Task: estimate the a search for surface states (r²SCAN+rVV10) result for Zn$_{3}$TeS$_{2}$ [Cc] (remark: may differ on a face or cut of like energy).
Answer: calculated band gap of the surface at the semilocal level 2.07 eV

Q: What does HSE06 hybrid DFT give for AlCdAgTe$_{3}$ [Cm]?
A: The calculated smallest direct band-gap energy E$_{g}$,dir is 1.30 eV and the calculated fundamental gap including spin–orbit effects is 1.17 eV.